Calculations on Tb₅PbTe₅ in C2/m with DFT (r2SCAN) yield a product of λ and the phonons' mean square energy in r2SCAN of 29 meV² and a logarithmic mean energy of the phonons that couple in r2SCAN of 10.7 meV. With DFT (r2SCAN), we obtain for Pd₃B in Pnma a product of λ and the phonons' mean square energy in r2SCAN of 200 meV² and a logarithmic mean energy of the phonons that couple of 17.4 meV. With DFT (r2SCAN), we obtain for Ir₂Tb₃Li in P-3m1 a product of λ and the phonons' mean square energy in r2SCAN of 78 meV² and a logarithmic mean energy of the phonons that couple in r2SCAN of 11.7 meV. Calculations on Au₁₂Pd₅La₂ in R-3m with DFT (r2SCAN) yield a product of λ and the phonons' mean square energy in r2SCAN of 27 meV² and a logarithmic mean energy of the phonons that couple in r2SCAN of 7.2 meV. Calculations on SnMgDy in I4/mmm with DFT (r2SCAN) yield a product of λ and the phonons' mean square energy in r2SCAN of 56 meV² and a logarithmic mean energy of the phonons that couple in r2SCAN of 13.8 meV. Calculations on SnHo₄Te₃ in I4/mmm with DFT (r2SCAN) yield a product of λ and the phonons' mean square energy in r2SCAN of 46 meV², a logarithmic mean energy of the phonons that couple in r2SCAN of 10.0 meV and a thermodynamic critical field at 0 K of 0 mT. With DFT (r2SCAN), we obtain for ScTc2 in I4/mmm a product of λ and the phonons' mean square energy in r2SCAN of 131 meV², a logarithmic mean energy of the phonons that couple in r2SCAN of 22.4 meV and a thermodynamic critical field at 0 K of 0 mT. Calculations on Sc₄SiTe₃ in P2/c with DFT (r2SCAN) yield a product of λ and the phonons' mean square energy in r2SCAN of 99 meV² and a logarithmic mean energy of the phonons that couple of 17.5 meV. Calculations on Ti₆SiC₄ in Cmcm with DFT (r2SCAN) yield a product of λ and the phonons' mean square energy in r2SCAN of 491 meV² and a logarithmic mean energy of the phonons that couple of 37.9 meV. With DFT (r2SCAN), we obtain for TiZr₆N₆H₂ in R-3m a product of λ and the phonons' mean square energy in r2SCAN of 662 meV² and a logarithmic mean energy of the phonons that couple in r2SCAN of 31.7 meV. Calculations on Zr₅Ge₃ in P6₃/mcm with DFT (r2SCAN) yield a product of λ and the phonons' mean square energy in r2SCAN of 107 meV² and a logarithmic mean energy of the phonons that couple in r2SCAN of 18.0 meV.